DFT results

r²SCANh predicts that rhombohedral Cu3 Se3 Si1 [#148] has an E_form of -0.25 eV per atom.
r²SCAN, with independent particles gives rhombohedral Co4 Ga5 Pt1 [#166] a film extinction coefficient at 193 nm of 2.20, a refractive index n of the film at 193 nm of 1.99 and a thickness giving an optical density (OD) of 3 at a wavelength of 193 nm of 48 nm.
r²SCAN+rVV10 with independent particles and HSE06's gap, at 589 nm gives hexagonal Ga9 In3 O17 [#194] a Δn at 589 nm (for hν < direct E_g) of 0.037 and a n at 589 nm (for ħω < direct E_g) of 1.99.
r²SCAN gives orthorhombic B1 Re1 Ta1 [#51] a calculated energy band gap of 0.00 eV.
r²SCAN gives a (11-1) slab of monoclinic Cs2 Hf1 Li2 O4 [#12] a specific surface energy of 0.33 J/m².
r²SCAN predicts that a (310) slab of tetragonal ordered BaHf0.25Ti0.75O3 [#107] has a specific surface energy of 1.19 J/m².
r²SCAN predicts that cubic C3 La4 [#220] has an average volume per atom of 22.0 A^3/atom.
r²SCAN predicts that LaYTi2O5S2 [P4/nmm] has an average volume per atom of 15.5 A^3/atom.
r²SCAN gives cubic I1 In1 [#225] a magnetic moment per atom of 0.00 μB/atom.
r²SCAN+rVV10 gives trigonal Bi1 Co1 O9 Sr2 Ti2 [#164] an E_form of -2.75 eV per atom.
r²SCAN+U gives Ba2CuO3 [C2/m] a calculated Kane parameter E_p for the transition across the lowest direct bandgap of 1.17 eV, a calculated optical absorption edge minus bandgap of 0.03 eV, a 589 nm birefringence of 2.467 and a n(589 nm) of 2.10.
r²SCAN+rVV10 predicts that orthorhombic Cs2 Sb3 [#69] has a calculated minimum direct band gap of 0.47 eV.
r²SCAN+D4 gives Zr4N4SCl2 [R-3m] an E_form of -2.12 eV per atom.
r²SCAN gives tetragonal Ca2 Na7 Pd1 [#123] an average volume per atom of 34.4 A^3/atom.
r²SCAN+D4 gives rhombohedral Au1 Bi1 Te3 [#160] an average volume per atom of 28.9 A^3/atom.
r²SCAN predicts that a (001) slab of tetragonal Al1 B2 Fe5 [#140] has a work function φ of 4.14 eV.